* SiSSe (#46), at 8 GPa: HSE06+D3 (remark: without LO-TO splitting) highest Γ-point phonon frequency 623 1/cm
* Pb3SnSe3Te (#160), -3% biaxial strain in the (0001) plane: GFN1-xTB (tight binding) (remark: without LO-TO splitting) highest Γ-point phonon frequency 206 1/cm
* Ta5Pt (C2/m), +0.75% biaxial strain in the (100) plane: SevenNet-0 (machine-learned potential) (remark: without LO-TO splitting) highest Γ-point phonon frequency 132 1/cm
* ZnGa2STe2Se (#1): GGA-PBEsol (remark: without LO-TO splitting) highest Γ-point phonon frequency 313 1/cm
* RhPd5 (#123), -1% biaxial strain in the (100) plane: GGA-PBEsol (remark: without LO-TO splitting) highest Γ-point phonon frequency 239 1/cm
* MnPd2 (#71): HSE (remark: not the ground state; without LO-TO splitting) highest Γ-point phonon frequency 198 1/cm
* Ba2IrZnN (#123), -2% uniaxial strain along [110]: r²SCAN (remark: without LO-TO splitting) highest Γ-point phonon frequency 789 1/cm
* RbMgSb (#129), at 1 GPa: r²SCAN (remark: without LO-TO splitting) highest Γ-point phonon frequency 268 1/cm